Relaxed structures from a DFT study of the reaction CH3* + H* → CH4(g) (recombinative desorption) at two neighbouring rebonded atoms at a step's foot (Si-CH3 and Ge-H) on otherwise H-covered Si(001)-2×1 with rebonded SB steps

They can include metastable forms and reference structures, such as a clean host or a free molecule. Learned potentials proposed many of the starting structures, and made any amorphous part.

A slab (CGeH94Si203), relaxed in r2SCAN+rVV10 with the first 128 atoms held:
299
Lattice="15.3748 0 0 0 30.7495 0 0 0 25" pbc="T T F"
H 1.922 0.789 6
H 5.766 0.789 6
H 9.609 0.789 6
H 13.453 0.789 6
H 1.922 3.055 6
H 5.766 3.055 6
H 9.609 3.055 6
H 13.453 3.055 6
H 1.922 4.633 6
H 5.766 4.633 6
H 9.609 4.633 6
H 13.453 4.633 6
H 1.922 6.899 6
H 5.766 6.899 6
H 9.609 6.899 6
H 13.453 6.899 6
H 1.922 8.476 6
H 5.766 8.476 6
H 9.609 8.476 6
H 13.453 8.476 6
H 1.922 10.742 6
H 5.766 10.742 6
H 9.609 10.742 6
H 13.453 10.742 6
H 1.922 12.32 6
H 5.766 12.32 6
H 9.609 12.32 6
H 13.453 12.32 6
H 1.922 14.586 6
H 5.766 14.586 6
H 9.609 14.586 6
H 13.453 14.586 6
H 1.922 16.164 6
H 5.766 16.164 6
H 9.609 16.164 6
H 13.453 16.164 6
H 1.922 18.43 6
H 5.766 18.43 6
H 9.609 18.43 6
H 13.453 18.43 6
H 1.922 20.007 6
H 5.766 20.007 6
H 9.609 20.007 6
H 13.453 20.007 6
H 1.922 22.273 6
H 5.766 22.273 6
H 9.609 22.273 6
H 13.453 22.273 6
H 1.922 23.851 6
H 5.766 23.851 6
H 9.609 23.851 6
H 13.453 23.851 6
H 1.922 26.117 6
H 5.766 26.117 6
H 9.609 26.117 6
H 13.453 26.117 6
H 1.922 27.695 6
H 5.766 27.695 6
H 9.609 27.695 6
H 13.453 27.695 6
H 1.922 29.961 6
H 5.766 29.961 6
H 9.609 29.961 6
H 13.453 29.961 6
Si 1.922 1.922 6.968
Si 5.766 1.922 6.968
Si 9.609 1.922 6.968
Si 13.453 1.922 6.968
Si 1.922 5.766 6.968
Si 5.766 5.766 6.968
Si 9.609 5.766 6.968
Si 13.453 5.766 6.968
Si 1.922 9.609 6.968
Si 5.766 9.609 6.968
Si 9.609 9.609 6.968
Si 13.453 9.609 6.968
Si 1.922 13.453 6.968
Si 5.766 13.453 6.968
Si 9.609 13.453 6.968
Si 13.453 13.453 6.968
Si 1.922 17.297 6.968
Si 5.766 17.297 6.968
Si 9.609 17.297 6.968
Si 13.453 17.297 6.968
Si 1.922 21.14 6.968
Si 5.766 21.14 6.968
Si 9.609 21.14 6.968
Si 13.453 21.14 6.968
Si 1.922 24.984 6.968
Si 5.766 24.984 6.968
Si 9.609 24.984 6.968
Si 13.453 24.984 6.968
Si 1.922 28.828 6.968
Si 5.766 28.828 6.968
Si 9.609 28.828 6.968
Si 13.453 28.828 6.968
Si 0 1.922 8.327
Si 3.844 1.922 8.327
Si 7.687 1.922 8.327
Si 11.531 1.922 8.327
Si 0 5.766 8.327
Si 3.844 5.766 8.327
Si 7.687 5.766 8.327
Si 11.531 5.766 8.327
Si 0 9.609 8.327
Si 3.844 9.609 8.327
Si 7.687 9.609 8.327
Si 11.531 9.609 8.327
Si 0 13.453 8.327
Si 3.844 13.453 8.327
Si 7.687 13.453 8.327
Si 11.531 13.453 8.327
Si 0 17.297 8.327
Si 3.844 17.297 8.327
Si 7.687 17.297 8.327
Si 11.531 17.297 8.327
Si 0 21.14 8.327
Si 3.844 21.14 8.327
Si 7.687 21.14 8.327
Si 11.531 21.14 8.327
Si 0 24.984 8.327
Si 3.844 24.984 8.327
Si 7.687 24.984 8.327
Si 11.531 24.984 8.327
Si 0 28.828 8.327
Si 3.844 28.828 8.327
Si 7.687 28.828 8.327
Si 11.531 28.828 8.327
Si 0 3.843 9.629
Si 3.843 3.844 9.63
Si 7.687 3.843 9.629
Si 11.531 3.843 9.63
Si 3.864 11.528 9.613
Si 7.675 11.525 9.625
Si 11.549 11.524 9.623
Si 15.354 11.527 9.616
Si 3.863 26.911 9.615
Si 7.668 26.911 9.615
Si 11.551 26.911 9.615
Si 15.355 26.911 9.616
Si 3.868 15.381 9.667
Si 7.661 15.381 9.668
Si 11.557 15.381 9.669
Si 15.351 15.381 9.667
Si 3.876 19.219 9.71
Si 7.653 19.219 9.71
Si 11.564 19.219 9.71
Si 15.342 19.219 9.71
Si 3.868 23.057 9.668
Si 7.662 23.057 9.668
Si 11.556 23.057 9.668
Si 15.35 23.057 9.669
Si 0.002 7.715 9.79
Si 3.845 7.716 9.792
Si 7.682 7.716 9.791
Si 11.534 7.718 9.795
Si 3.846 30.719 9.794
Si 7.685 30.719 9.794
Si 11.533 30.719 9.794
Si 15.373 30.719 9.794
Si 1.922 3.843 10.944
Si 5.765 3.842 10.944
Si 9.609 3.84 10.943
Si 13.453 3.841 10.944
Si 1.923 11.498 10.865
Si 9.615 11.493 10.898
Si 1.922 26.94 10.869
Si 9.609 26.941 10.868
Si 5.768 11.58 10.957
Si 13.449 11.579 10.964
Si 1.922 15.381 10.953
Si 9.609 15.387 10.952
Si 1.921 19.219 11.006
Si 9.608 19.222 11.004
Si 1.921 23.056 10.953
Si 9.609 23.058 10.952
Si 5.765 26.858 10.957
Si 13.453 26.857 10.957
Si 5.764 15.432 11.071
Si 13.455 15.431 11.072
Si 5.765 23.01 11.072
Si 13.453 23.01 11.072
Si 9.604 7.746 11.229
Si 1.923 7.756 11.233
Si 5.764 7.774 11.241
Si 13.46 7.769 11.237
Si 5.765 19.221 11.173
Si 13.453 19.22 11.174
Si 1.922 30.679 11.234
Si 5.765 30.659 11.245
Si 9.609 30.679 11.234
Si 13.453 30.659 11.245
Si 1.923 13.393 12.159
Si 9.615 13.405 12.17
Si 1.921 25.043 12.161
Si 9.609 25.045 12.161
Si 5.76 13.474 12.335
Si 13.461 13.475 12.341
Si 1.921 17.269 12.304
Si 9.607 17.275 12.303
Si 1.921 21.168 12.304
Si 9.608 21.171 12.303
Si 5.765 24.967 12.338
Si 13.453 24.967 12.338
Si 1.922 2.009 12.428
Si 5.765 2.002 12.426
Si 9.609 2.008 12.429
Si 13.453 2.002 12.426
Si 1.922 5.677 12.428
Si 5.765 5.682 12.426
Si 9.608 5.672 12.427
Si 13.454 5.681 12.425
Si 1.928 9.848 12.52
Si 9.585 9.813 12.541
Si 13.482 9.858 12.546
Si 1.922 28.588 12.525
Si 9.609 28.589 12.525
Si 5.754 9.87 12.553
Si 5.764 17.276 12.555
Si 13.453 17.275 12.557
Si 5.765 21.167 12.555
Si 13.452 21.167 12.556
Si 5.765 28.558 12.559
Si 13.453 28.558 12.559
Si -0.001 2.637 13.641
Si 3.845 2.637 13.641
Si 7.685 2.636 13.641
Si 11.533 2.638 13.641
Si -0.001 5.048 13.641
Si 3.845 5.048 13.642
Si 7.685 5.047 13.642
Si 11.533 5.049 13.64
Si 0.067 13.13 13.569
Si 3.781 13.133 13.567
Si 7.747 13.154 13.56
Si 11.475 13.194 13.573
Si 0.062 25.303 13.567
Si 3.781 25.304 13.567
Si 7.749 25.306 13.566
Si 11.468 25.306 13.567
Si 0.035 10.628 13.731
Si 3.819 10.633 13.734
Si 7.693 10.651 13.69
Si 0.024 27.802 13.736
Si 3.82 27.802 13.736
Si 7.711 27.803 13.736
Si 11.507 27.804 13.736
Ge 11.518 10.623 13.782
Si 0.115 17.18 13.805
Si 3.728 17.182 13.804
Si 7.801 17.19 13.803
Si 11.413 17.202 13.804
Si 0.115 21.257 13.804
Si 3.728 21.257 13.803
Si 7.802 21.262 13.802
Si 11.415 21.265 13.803
Si 0.713 15.066 14.901
Si 3.133 15.067 14.9
Si 8.393 15.082 14.906
Si 10.815 15.104 14.911
Si 0.711 23.37 14.901
Si 3.132 23.37 14.901
Si 8.398 23.374 14.901
Si 10.818 23.376 14.901
H 0 2.111 15.039
H 3.844 2.111 15.039
H 7.686 2.11 15.039
H 11.532 2.113 15.039
H -0.001 5.574 15.039
H 3.844 5.574 15.039
H 7.687 5.574 15.039
H 11.532 5.575 15.037
Si 0.714 19.219 14.981
Si 3.129 19.219 14.981
Si 8.4 19.227 14.981
Si 10.814 19.234 14.981
H 0.048 10.136 15.14
H 3.801 10.141 15.144
H 0.039 28.294 15.146
H 3.804 28.294 15.146
H 7.727 28.295 15.145
H 11.491 28.295 15.145
H 0.229 15.066 16.314
H 3.619 15.068 16.313
H 7.901 15.082 16.316
H 11.303 15.1 16.322
H 0.227 23.37 16.314
H 3.616 23.37 16.314
H 7.913 23.373 16.314
H 11.304 23.373 16.314
H 10.13 12.272 16.404
H 0.221 19.219 16.391
H 3.622 19.219 16.39
H 7.905 19.226 16.39
H 11.309 19.23 16.391
H 8.4 12.252 16.819
C 9.403 12.028 17.178
H 9.475 10.968 17.411
H 9.611 12.617 18.068
